r2SCAN predicts that the (001) facet of Ag15CuCd8Ge8Se32 (P-4) (remark: may be polar) has a surface energy of 0.7 J/m². r2SCAN+rVV10 gives the (10-1) surface of W2Re3O2N8H5 (P1) (remark: may be polar) a surface energy of 2.4 J/m². r2SCAN predicts that the (302) facet of HfTa5N10 (Amm2) has a surface energy of 1.1 J/m². r2SCAN predicts that the (0001) facet of KNb12C8Se8 (P3m1) has a surface energy of 0.2 J/m². r2SCAN+U+rVV10 predicts that the (001) surface of CuCr2O7 (C2/c) has a surface energy of 0.4 J/m². r2SCAN+rVV10 predicts that the (210) surface of Mg7MoSn8Sb16 (P-4) has a surface energy of 0.6 J/m². r2SCAN predicts that the (110) facet of zinc-blende BSb has a surface energy of 1.3 J/m². r2SCAN gives the (100) facet of Ni3Al4O9 (C2/m) a surface energy of 0.9 J/m². r2SCAN gives the (20-21) surface of Ti2AlC MAX phase (P63/mmc) a surface energy of 2.2 J/m². r2SCAN gives the (001) surface of LiZr2Ta2C3O2 (P2/m) a surface energy of 0.7 J/m². r2SCAN predicts that the (101) surface of ScFeSi (Pnma) has a surface energy of 1.7 J/m². r2SCAN+rVV10 gives the (110) surface of HfTe2 (Fd-3m) a surface energy of 0.7 J/m². r2SCAN gives the (100) facet of Zn4O(BO3)2 (F4132) a surface energy of 0.8 J/m². r2SCAN gives the (10-1) facet of TiVP4 (Cm) a surface energy of 1.1 J/m². r2SCAN gives the (310) surface of AgWO3 (Pm-3m) (remark: perhaps lowered by a distortion) a surface energy of 0.8 J/m². r2SCAN predicts that the (10-11) facet of MnCoSb2 (P-3m1) has a surface energy of 1.0 J/m². r2SCAN predicts that the (011) surface of Ag5Hg2In5(SO4)12 (P2) (remark: perhaps lowered by a distortion) has a surface energy of 0.5 J/m². r2SCAN gives the (110) facet of ZrRuSb (F-43m) a surface energy of 1.4 J/m². r2SCAN predicts that the (311) surface of Ni2SiO4 (Fd-3m) has a surface energy of 1.9 J/m². r2SCAN gives the (010) surface of Fe2Pd7 (C2/m) a surface energy of 1.8 J/m². PBEsol predicts that the (010) facet of Ni2PtN (Cmcm) (without spin polarization) has a surface energy of 1.2 J/m². r2SCAN predicts that the (10-2) facet of Cu7S4 (P1) has a surface energy of 0.3 J/m². r2SCAN+rVV10 gives the (130) facet of La3SbP2 (Immm) a surface energy of 0.8 J/m². r2SCAN predicts that the (001) facet of SmRh2Si2 (I4/mmm) has a surface energy of 1.6 J/m².